Calculated properties

Compound	Symmetry	System	Method	Remark	Result
α-quartz SiO2	P3221	complex of fluorine in an interstitial position and hydrogen in an interstitial position, charge +1, spin 1/2, about C1 symmetry, nucleus: O with 2 Si at 1.69 to 1.81 Å, with the most spin	HSE06 hybrid DFT	HSE06, which gave the structure, may spread the hole too far	Fermi contact hyperfine coupling a_iso of ¹⁷O -51.7 MHz; anisotropic part b of the ¹⁷O hyperfine interaction (A∥ = a_iso + 2b) -126 MHz; ¹⁷O NQCC -12.3 MHz; asymmetry of the EFG tensor 0.68; net spin within the atom's Voronoi cell 0.786 electrons; s-projected spin magnetization within the atom's PAW sphere 0.012 electrons
gaseous WPhF5	-	-	PBE0-D3(BJ)	-	coordination bond length W-C, central atom to ligand 2.102 Å; closest W-F separation between the central atom and its ligands 1.838 Å; maximum W-F distance between the central atom and its ligands 1.875 Å; q(W) of the central atom, IAO 2.33 e; net Bader charge on the W center 3.32 e
HNMe2 adsorbed on amorphous HfO2 with 6.7 F per nm²	-	molecular adsorbate, areal density 0.84 nm⁻²	rev-vdW-DF2//r²SCAN+rVV10	not checked against measurements; one small patch, and a learned potential made the glass; the surface is metastable, as it has a lower form; a bond of the surface opens	adsorption energy (negative if bound) -1.58 eV
In-Ga-O in the amorphous phase (In:Ga at. ratio 2:1)	-	O atom (bonded to 2 In and 1 Ga; 2.69 Å from the defect) at interstitial H (charge -1; as H on metal; nearest metals Ga at 1.5 Å, Ga at 2.6 Å, Ga at 2.9 Å, In at 2.9 Å and In at 3.3 Å)	LAK on r²SCAN geometries	such values missed their lab check; a learned potential made the glass; usually not the lowest form at this charge; includes a lasting rearrangement of the glass	¹⁷O C_Q 5.32 MHz
the gas-phase dissociation BCl2(NH2) → BCl(NH2) + Cl	-	-	PBE0-D3(BJ)//ωB97X-D3(BJ)	not checked against measurements	BDE at 0 K 5.10 eV
wz-AlN with V_N at the 180° DW on (21-30)	-	IDB*-type boundary kinked every 2½ cells, advancing by displacement of its kinks, defect in the +1 charge state, 123 Å² of wall per defect	r²SCAN+rVV10	not checked against measurements	pristine-wall migration barrier for the same area of wall 1.518 eV
MoAl5	R-3c	Al-Mo divacancy	DFT (PBEsol)	the same calculation in r2SCAN missed its lab check on diffusion in compounds	defect formation energy (effective), E_f^eff, for the on-stoichiometry crystal at 300 °C 2.07 eV
SiClF3* → SiClF2* + F* on the Si-terminated TaSi2(10-12) surface	-	-	harmonic transition-state theory on rev-vdW-DF2	this method missed its lab check on barriers; the saddle is mainly another motion than the bond's breaking	log10 k_fwd (s⁻¹) at 200 °C 5.4; log10 k_fwd (s⁻¹) at 300 °C 6.5; log10 k_fwd (s⁻¹) at 400 °C 7.3; log10 of the backward rate constant in site⁻¹ s⁻¹ at 300 °C and unit coverages 3.7; log10 of the reaction probability per incident gas molecule at 300 °C -7.1